At the DFT (PBEsol) level, Sc3SbIn2F14 (Imm2) (at 10 GPa) shows an effective mass of electrons of 2.89 m_e.